First-principles data

Within rev-vdW-DF2, an ordered monolayer of the phosphonic acid C12H24F3O3P (R-PO(OH)2 → RPO3H* + ½ H2, R = 12,12,12-trifluorododecyl) on bare Mo(110) substrate (1-molecule cell, 4.77 molecules/nm²) (remark: this kind of calculation missed its lab check; such tilts were far too large) is found to have a tilt of the tails from the surface normal of 33 degrees.

Within DFT-r2SCAN, an O vacancy with added N near the interface of amorphous Al2O3 on amorphous InGa3Zn2O8 (4.9 Å into the amorphous InGa3Zn2O8 from interface 1) (remark: one site in one model; the glass itself may hold the carrier; includes a wider rearrangement of the stack; the same calculation in HSE06 missed its lab check) is found to have a transition level above valence band of amorphous InGa3Zn2O8 (+2/+1) of 0.96 eV.

antiperovskite Y3SnC (at the r2SCAN equilibrium geometry) was studied in r2SCAN with spin–orbit coupling, where its mean Fermi velocity equals 4.53 ×10⁵ m/s.

Within r2SCAN+rVV10, a 2-atom W cluster on bare α-Al2O3(0001) (lowest flat-lying form) is found to have a shortest W-W distance within the cluster of 2.22 Å, a shortest distance to a surface O atom of 2.05 Å, a net Bader charge on the cluster of 0.29 e, a net Hirshfeld spin moment on the cluster of 1.9 μB and an adhesion energy against the free cluster frozen in this shape (positive if bound) of 3.73 eV.